Simulation summary

Y$_3$SbO$_6$ in Ibca by HSE06 => net moment 0.00 μB per atom
AlTi$_3$O$_8$ in Pmmn by HSE06 (remark: the magnetic order is undecided) => net moment 0.08 μB per atom
CsLa4InTe4 in R-3m by r2SCAN+rVV10 => net moment 0.04 μB per atom
Ba2ScZrSn2 in P-4m2 by r2SCAN+rVV10 => net moment 0.00 μB per atom
BiTh3N3 in C2/m by r²SCAN => net moment 0.00 μB per atom
PbBi2O6 in P-31m by r²SCAN => net moment 0.00 μB per atom
IrGe$_2$ in Fm$\bar{3}$m by r²SCAN => net moment 0.00 μB per atom
BaLaSbS2 in P4/nmm by r2SCAN+rVV10 => net moment 0.00 μB per atom
Rb7AgCrMo7Sb8O48 in Cm by r²SCAN => net moment 0.00 μB per atom
TiNb2O7 in P-1 by r²SCAN => net moment 0.00 μB per atom
Sc$_3$Ag$_2$Zn$_2$ in I4/mmm by r²SCAN => net moment 0.00 μB per atom
CdZnAsCl in Pna21 by r²SCAN => net moment 0.00 μB per atom